With r2SCAN with semicore states, we obtain for a Ga atom (bonded to 4 O at 1.82 to 1.90 Å) (the higher in coupling of 2 such) in amorphous InGaZnO4 cooled from the melt at 270 K/ps (defect-free, quenched sample 6) (remark: such values missed their lab check; a learned potential made the glass) a C_Q (e²qQ/h) of ⁷¹Ga of 22.6 MHz.